harmonic transition-state theory on optB88-vdW//rev-vdW-DF2 run on cyclo[CCCCCH(O)CH]* → CCHCH(O)CCC* on Mo(110) (remark: the same calculation in rev-vdW-DF2 missed its lab check on barriers) finished: log10 of the forward rate constant in s⁻¹ at 200 °C = 9.0, log10 of the forward rate constant in s⁻¹ at 300 °C = 9.8, log10 of the forward rate constant in s⁻¹ at 400 °C = 10.3, log10 of the reverse rate coefficient in s⁻¹ at 300 °C = 1.8
harmonic transition-state theory on optB88-vdW//rev-vdW-DF2 run on the reaction Mo(N(CH3)2)2(NH)* → Mo(N(CH3)2)2* + NH* on Mo/N-terminated β-Mo2N(001) (remark: the same calculation in rev-vdW-DF2 missed its lab check on barriers) finished: log10 of the forward rate constant in s⁻¹ at 200 °C = 2.0, log10 of the forward rate constant in s⁻¹ at 300 °C = 4.1, log10 of the forward rate constant in s⁻¹ at 400 °C = 5.5, log10 of the backward rate constant in site⁻¹ s⁻¹ at 300 °C and unit coverages = 1.4
harmonic transition-state theory on RPBE//rev-vdW-DF2 run on surface reaction CHNH₂_ads → CNH₂_ads + H_ads on single-crystal Ru(101̄1) finished: log10 of the forward rate constant in s⁻¹ at 200 °C = 10.0, log10 of the forward rate constant in s⁻¹ at 300 °C = 10.6, log10 of the forward rate constant in s⁻¹ at 400 °C = 11.1, log10 of the backward rate constant in site⁻¹ s⁻¹ at 300 °C and unit coverages = 4.1
harmonic transition-state theory on rev-vdW-DF2 run on the reaction SiF2N(CH3)2* → SiFN(CH3)2* + F* on Ni-terminated δ-Ni2Si(100) (axes b < a < c) (remark: this method missed its lab check on barriers) finished: log10 of the forward rate constant in s⁻¹ at 200 °C = 1.8, log10 of the forward rate constant in s⁻¹ at 300 °C = 3.7, log10 of the forward rate constant in s⁻¹ at 400 °C = 5.0, log10 of the backward rate constant in site⁻¹ s⁻¹ at 300 °C and unit coverages = 9.3
harmonic transition-state theory on optB88-vdW//rev-vdW-DF2 run on cleavage of adsorbed TaNF into adsorbed TaF and one N adatom on the N-terminated (101̄1) face of epsilon-TaN (remark: the same calculation in rev-vdW-DF2 missed its lab check on barriers; the saddle has no imaginary mode on a rigid slab) finished: log10 of the forward rate constant in s⁻¹ at 200 °C = -0.8, log10 of the forward rate constant in s⁻¹ at 300 °C = 1.6, log10 of the forward rate constant in s⁻¹ at 400 °C = 3.3, log10 of the backward rate constant in site⁻¹ s⁻¹ at 300 °C and unit coverages = 8.9
harmonic transition-state theory on RPBE//rev-vdW-DF2 run on Langmuir–Hinshelwood step RhCl(PF₃)₂* + AlH₃* → Rh(PF₃)₂* + AlH₃Cl* on Rh(111) finished: 200 °C forward rate constant per site at unit coverages, log10(k/s⁻¹) = 9.2, 300 °C forward rate constant per site at unit coverages, log10(k/s⁻¹) = 9.7, 400 °C forward rate constant per site at unit coverages, log10(k/s⁻¹) = 10.1, log10 of the backward rate constant in site⁻¹ s⁻¹ at 300 °C and unit coverages = -1.7
harmonic transition-state theory on optB88-vdW//rev-vdW-DF2 run on the reaction CCCCC* → CCC* + C2* on Si-terminated Mo3Si(110) (remark: the same calculation in rev-vdW-DF2 missed its lab check on barriers; the barrier may be far too high, as the path may not begin at the reactant's lowest pose) finished: log10 of the forward rate constant in s⁻¹ at 200 °C = -1.5, log10 of the forward rate constant in s⁻¹ at 300 °C = 1.1, log10 of the forward rate constant in s⁻¹ at 400 °C = 3.0, log10 of the backward rate constant in site⁻¹ s⁻¹ at 300 °C and unit coverages = 4.6
harmonic transition-state theory on rev-vdW-DF2 run on surface reaction CHCC_ads → CCC_ads + H_ads on NiSi(111), Ni/Si termination (remark: this method missed its lab check on barriers) finished: log10 of the forward rate constant in s⁻¹ at 200 °C = -3.5, log10 of the forward rate constant in s⁻¹ at 300 °C = -0.5, log10 of the forward rate constant in s⁻¹ at 400 °C = 1.6, log10 of the backward rate constant in site⁻¹ s⁻¹ at 300 °C and unit coverages = 4.2
harmonic transition-state theory on rev-vdW-DF2 run on reaction Ni(EtCp)* → Ni(cyclo[C(CHCH3)CHCHCHCH])* + H* on Al/Ni-terminated NiAl(110) (remark: this method missed its lab check on barriers) finished: log10 of the forward rate constant in s⁻¹ at 200 °C = 3.7, log10 of the forward rate constant in s⁻¹ at 300 °C = 5.3, log10 of the forward rate constant in s⁻¹ at 400 °C = 6.5, log10 of the backward rate constant in site⁻¹ s⁻¹ at 300 °C and unit coverages = 10.0
harmonic transition-state theory on optB88-vdW//rev-vdW-DF2 run on ligand dissociation over Si-terminated Mo₅Si₃(110) (*Mo(N(CH₃)₂) → *Mo + *N(CH₃)₂) (remark: the same calculation in rev-vdW-DF2 missed its lab check on barriers) finished: log10 of the forward rate constant in s⁻¹ at 200 °C = -2.1, log10 of the forward rate constant in s⁻¹ at 300 °C = 0.5, log10 of the forward rate constant in s⁻¹ at 400 °C = 2.2, log10 of the backward rate constant in site⁻¹ s⁻¹ at 300 °C and unit coverages = 5.4
harmonic transition-state theory on RPBE//rev-vdW-DF2 run on reaction Al(C2H5)3* → Al(C2H5)2* + C2H5* on Al-terminated θ-CuAl2(001) precovered with 1.1 dmap per nm², 1.83 nm² cell, dmap: 1-dimethylamino-2-propoxide (remark: it may split as it lands; the saddle has no imaginary mode on a rigid slab; the saddle is mainly another motion than the bond's breaking; may be too fast, as any rise to the separated fragments isn't counted) finished: log10 of the forward rate constant in s⁻¹ at 200 °C = 7.7, log10 of the forward rate constant in s⁻¹ at 300 °C = 8.5, log10 of the forward rate constant in s⁻¹ at 400 °C = 9.0
harmonic transition-state theory on rev-vdW-DF2 run on reaction TaH3Cp2* + H* → TaH3(Cp)* + CpH* on Si-terminated TaSi2(10-12) (remark: this method missed its lab check on barriers; a lower path, on which other bonds change too, may exist; only an estimate, as no saddle converged; further bonds break past the saddle) finished: 200 °C forward rate constant per site at unit coverages, log10(k/s⁻¹) = -3.9, 300 °C forward rate constant per site at unit coverages, log10(k/s⁻¹) = -0.9, 400 °C forward rate constant per site at unit coverages, log10(k/s⁻¹) = 1.2